Σ5 (210)[001] symmetric tilt coincidence-site-lattice boundary in CsCl-type NiAl with Zr occupying the Ni site, substituting for Ni 0.3 Å from the boundary plane, one solute atom per 0.73 nm² | DFT (r2SCAN) (remark: not checked against measurements; a lower, rearranged form isn't counted) | segregation energy relative to a substitutional site in bulk NiAl (negative = favorable segregation) -1.64 eV